Calculated properties

optPBE-vdW run on RhPtGe2 (space group Pmn21, #31) (remark: doubtful: it includes the strain energy of another functional's geometry) finished: formation energy = -0.48 eV/atom
r2SCAN run on Sn2Ge3C (space group P3m1, #156) finished: formation energy = 0.41 eV/atom
HSE06 run on BaSr2Zn (space group P4/mmm, #123) (remark: doubtful: it includes the strain energy of another functional's geometry) finished: formation energy = -0.05 eV/atom
PBEsol run on La5Ir2Zn5 (space group C2/m) finished: formation energy = -0.39 eV/atom